DFT results

RPBE//r2SCAN+rVV10 predicts that the reaction O-GaCl2* + H2O → O-GaCl(OH)* + HCl (co-reactant's ligand exchange; following O-H* + GaCl3 → O-GaCl2* + HCl; the grafted Ga is bonded to one O and one OH of the surface) on α-cristobalite SiO2(101) slab with 4.9 single Si–OH groups per square nanometer of surface (1.63 nm² supercell) (remark: r2SCAN+rVV10 missed its lab check on barriers; a higher saddle may lie on the way) has an activation barrier (from the adsorbed state) of 1.35 eV, a transition-state energy (relative to the separated reactants) of 0.86 eV, a reverse barrier (from the adsorbed products) of 0.28 eV and an overall barrier (largest rise from any state to a later one, desorption included) of 1.35 eV.